rev-vdW-DF2 predicts that the reaction Mo((CH3)3CN)2(N(CH3)2)2* → Mo((CH3)3CN)(N(CH3)2)2* + (CH3)3CN* on Mo(110) precovered with 9.1 O per nm² (1.75 nm² cell) (remark: this method missed its lab check on clean surfaces' barriers) has a reverse activation barrier from the separately adsorbed products of 2.72 eV and an energy of the transition state relative to the gas-phase reactant of -2.57 eV.
optB88-vdW//rev-vdW-DF2 gives HCOOH* → CHOH* + O* on EtCp-precovered Ru(0001) (1.9 EtCp/nm²) (1.59 nm² cell) (remark: the same calculation in rev-vdW-DF2 missed its lab check on clean surfaces' barriers; an adsorbed state may be short-lived) a reverse activation barrier from the separately adsorbed products of 1.19 eV.
RPBE//rev-vdW-DF2 gives O-O bond scission in adsorbed O₂ to give 2 O* on Rh(111) precovered by 11.9 O nm⁻² (1.01 nm² cell) a reverse activation barrier from the separately adsorbed products of 1.82 eV and an energy of the transition state less that on the clean surface, both relative to the gas of 1.81 eV.